Simulation summary

1. Mg replacing Cu at the (112)[1-10] STGB in θ-CuAl2, most stable site, one solute atom per 0.83 nm²: r2SCAN nearest Cu neighbor distance of the Mg solute 2.49 Å, nearest Al neighbor distance of the Mg solute 2.62 Å, V_Voronoi of the Mg solute 15.8 Å3